DFT results

With DFT (PBEsol), we obtain for the band of the bend of OH bonded to Si (mixed with the Si-O stretch of OH bonded to Si; motion of the slab's own bonds; the higher in wavenumber of 2 such; one mode per cell) at the reacting site before the step O-MoOCl3* + NH3 → O-MoOCl2(NH2)* + HCl (earlier: MoOCl4 binds at O-H and loses Cl as HCl) on α-cristobalite SiO2(101) with 4.9 single silanols per nm² (1.6 nm² cell) (remark: not checked against measurements) an IR intensity per cell from the dynamic dipole normal to the surface of 120 km/mol.